Computed values

cubic barium oxide (BaO) in F4̄3m
functional: PET-OMAD-S (machine-learned potential)
bulk elastic modulus: 50 GPa
observed: BaO (Fm-3m): bulk modulus 68.5 GPa

Ti3ZrC2As2 in P3m1
functional: PBEsol
room-temperature resistivity: 38 micro-ohm cm

tetragonal ZnTl₂ in I4/mcm
functional: vdW-DF-cx
remark: without LO-TO splitting
highest-frequency Γ mode without LO–TO splitting: 200 cm⁻¹

cubic Ba₂IrPdO₆ in Fm3̄m
functional: HISS
remark: not the ground state
maximum spin magnetic moment on a single atom: 1.614 μ_B

Rh10SnPb in C2/m, +2% uniaxial strain along [100]
functional: PET-OMat-S (machine-learned potential)
elastic strain energy: 3.532 meV per atom
longitudinal stress in uniaxial tension (+) or compression (−): 3.738 GPa

trigonal Al₂WO₆ in P3̄1m
functional: DD-r²SCANH
calculated minimum direct energy gap: 4.940 eV

monoclinic BaSiP₂O₈ in C2/m
functional: r²SCAN+D4
formation energy from the elements: -2.9 eV atom⁻¹

orthorhombic indium sulfide bromide (InSBr) in Pmn2₁
functional: rVV10
lowest Γ-point phonon frequency excluding acoustic modes (imaginary reported as negative): 34.59 cm⁻¹

tetragonal Zr₄V₄Sn₃Ge in I4mm
functional: r²SCAN
average volume per atom: 19 Å^3/atom

TaRuIrRh in Pmmm
functional: SCAN+rVV10
formation energy from the elements: -0.6 eV atom⁻¹

tetragonal MgB₂SiN₄ in I4̄2m
functional: r²SCAN+D3(BJ)-ATM
calculated minimum direct energy gap: 3.508 eV

orthorhombic ScIn₃O₆ in Pmn2₁
functional: PBEsol
maximum zone-centre phonon frequency ω_max of the modelled cell: 607.8 cm⁻¹

tetragonal Pt₂AuIn in P4/mmm
functional: PBEsol
elastic tensor component C13: 175.3 GPa
elastic tensor component C33: 267.3 GPa
elastic tensor component C44: 82.57 GPa
Poisson's ratio (Voigt–Reuss–Hill average): 0.350
polycrystalline longitudinal elastic wave velocity v_l: 4.051 km s⁻¹
transverse wave speed c_T in a polycrystalline solid: 1.946 km s⁻¹

monoclinic AuInSe₄ in C2/m
functional: PBEsol
mean Se-site bond distance (CN = 6): 2.942 Å

monoclinic MgAu₂F₈ in C2/m, -4.5% biaxial strain in the (001) plane
functional: optB88-vdW
calculated minimum direct energy gap: 1.937 eV

ScSbNi2O6 in R3, -1.5% biaxial strain in the (11-20) plane
functional: EV93
remark: not the ground state
total magnetic moment per atom: 0.4 μB/atom

tetragonal Pb₃ZnSe₄ in P4/mmm
functional: HSE06
formation energy from the elements: -0.5 eV atom⁻¹

orthorhombic CsAuO in Cmcm
functional: PBEsol
remark: doubtful: two programs disagree under PBEsol
polarization-averaged long-wavelength refractive index: 1.972

tetragonal MgCd₂Hg₂Se₅ in I4̄m2, -2.4% uniaxial strain along [110]
functional: HSE06
average volume per atom: 29 Å^3/atom

La2Ir3Ge in R-3m
functional: vdW-DF2
density of electronic states g(E) within roughly 0.2 eV on either side of the Fermi level: 0.624 states/eV per atom

monoclinic Pb₅SnTe₆ in C2/m, +1.5% biaxial strain in the (100) plane
functional: HISS
calculated minimum direct energy gap: 0.953 eV
elastic strain energy: 3.102 meV per atom
average in-plane stress (tensile positive): 0.978 GPa

TaCoRh in C2/m, -1% biaxial strain in the (001) plane
functional: PET-OMat-S (machine-learned potential)
lowest Γ-point phonon frequency excluding acoustic modes (imaginary reported as negative): 104.8 cm⁻¹

TaGaSeCl4 in C2, -3% uniaxial strain along [100]
functional: LDA
calculated minimum direct energy gap: 1.786 eV

HfZrTiSe6 in P3m1, on the lattice of HfZrTiS6
functional: HSE06+D3(BJ)
calculated bandgap: 0.0 eV

BaIn2Te4 in Cccm
functional: LDA
calculated bandgap: 0.9 eV

tetragonal RhNi in P4/mmm
functional: PET-OMAD-S (machine-learned potential)
average volume per atom: 12 Å^3/atom

triclinic AgAlCOCl₄ in P1̄
functional: LDA
formation energy from the elements: -1.1 eV atom⁻¹

TiIrRhPt in Pmmm
functional: SOGGA
average volume per atom: 14 Å^3/atom

ZrTiCu in I4mm
functional: PBEsol
density of electronic states g(E) within roughly 0.2 eV on either side of the Fermi level: 0.633 states/eV per atom
Fermi velocity averaged over the Fermi surface: 3.375 10⁵ m/s

rhombohedral PtNi in R3̄m, +1% biaxial strain in the (11-20) plane
functional: HSE06
lowest Γ-point phonon frequency excluding acoustic modes (imaginary reported as negative): 128.9 cm⁻¹

cubic ReSSe in F4̄3m
functional: MACE-MPA-0 (machine-learned potential)
average volume per atom: 19 Å^3/atom

YRhAuAg in Pmmm
functional: vdW-DF3-opt2
average volume per atom: 18 Å^3/atom